DFT results

purple plague (AuAl2) (space group Fm-3m, cubic) (under uniaxial strain of +1% in the [111] direction) was studied in r²SCAN, where its lowest optical-branch frequency at the BZ center (negative for an imaginary mode) equals 225.8 1/cm. ScPb2NbO6 (space group Pmm2, orthorhombic) was studied in MACE-MPA-0 (machine-learned potential), where its lowest optical-branch frequency at the BZ center (negative for an imaginary mode) equals -87.98 1/cm.